{"compound": "Al₃PAs₂", "space_group": "I4̄m2, no. 119", "system": "+1% biaxial strain in the (001) plane", "method": "SG4", "strain energy [meV/atom]": 1.444, "mean in-plane stress (negative in compression) [GPa]": 1.076}
{"compound": "germanium monosulfide", "space_group": "P3m1, no. 156", "method": "optB86b-vdW", "frequency of the lowest Γ-point optical mode (negative values denote imaginary frequencies) [1/cm]": 226.5}
{"compound": "Nb₃V₂Cr", "space_group": "Cmmm, no. 65", "method": "HSE06", "enthalpy of formation [eV per atom]": 0.21}
{"compound": "SrLa₂Zn₃", "space_group": "P4/mmm, no. 123", "method": "N12", "enthalpy of formation [eV per atom]": -0.21}